First-principles data

With HSE06, we obtain for Rb2FeI4 (P2_1) a highest Fe on-site moment magnitude within atom-centered spheres of 3.58 Bohr magnetons.
With HSE06, we obtain for Rb3MnIn3Br8 (R-3m) a highest Mn on-site moment magnitude within atom-centered spheres of 4.60 Bohr magnetons.
With HSE06, we obtain for Ca2RhO4 (Cmmm) a highest Rh on-site moment magnitude within atom-centered spheres of 0.60 Bohr magnetons.
With HSE06, we obtain for C6H6CuN2O4 (C2/c) a highest Cu on-site moment magnitude within atom-centered spheres of 0.76 Bohr magnetons.
Calculations on CsTi3F9 (C2/m) with HSE06 yield a highest Ti on-site moment magnitude within atom-centered spheres of 0.99 Bohr magnetons.
Calculations on SrGaWO5 (C2/c) with HSE06 yield a highest W on-site moment magnitude within atom-centered spheres of 0.44 Bohr magnetons.
Calculations on Li5CrO4 (P2/m) with HSE06 yield a highest Cr on-site moment magnitude within atom-centered spheres of 2.48 Bohr magnetons.
With HSE06, we obtain for Fr2MnBr5 (I4mm) a highest Mn on-site moment magnitude within atom-centered spheres of 3.95 Bohr magnetons.